DFT results

formula  space group  system  experiment  functional  remark  result
Ta(NH)Cl₃(ads) → TaNCl₃(ads) + H(ads) on ε-TaN(10-11) (N termination)  -  -  -  rev-vdW-DF2  -  N-H distance in the transition state (breaking bond) 1.35 Å; magnitude of the transition state's imaginary frequency (rigid slab) 1323 cm-1; net Bader charge on the adsorbate in the transition state -1.03 e; zero-point correction to the forward barrier -0.20 eV
In2O3 (Ia-3) with Sn on 1.56% of the In sites (4.8×10²⁰ cm⁻³)  -  periodic array of neutral dopants, site beside 6 O, at the undoped r2SCAN lattice, site symmetry -3, no spin-orbit coupling  -  LAK on r2SCAN geometries  not checked against measurements; another form is close in energy, and other methods may prefer it  Fermi level above the conduction band edge (undoped host with as many electrons in jellium) 0.814 eV
gaseous BMe2Cl  -  -  -  PBE0-D3(BJ)  -  B-C distance (centre to ligand) 1.557 Å; B-Cl distance (centre to ligand) 1.772 Å; intrinsic atomic orbital charge on the central B 0.34 e; Bader charge on the central B 2.02 e
LuAg₂  I4/mmm, No. 139  -  a = 3.628, c = 9.113 Å (MoSi2 type)  PBEsol  -  lattice constant a 3.602 Å; lattice constant c 9.014 Å